Computed values

| Formula | Space group | Functional | ΔE_mix vs. Imm2 In₄GaAs₅ and Imm2 In₄GaSb₅ [meV atom⁻¹] |
|---|---|---|---|
| As2 Ga1 In4 Sb3 | Cm | LDA | 20.78 |